Compound  Theory  Shortest distance to an Al atom at the transition state of the lowest-barrier hop [Å]  Vertical distance above the clean surface's outermost atom at the saddle of the minimum-barrier hop [Å]  Magnitude of the adatom's Hirshfeld magnetic moment (spin only) at the easiest hop's transition state [μ_B]
a single Na adatom on Al(111)  r²SCAN+rVV10  3.05  2.67  0.00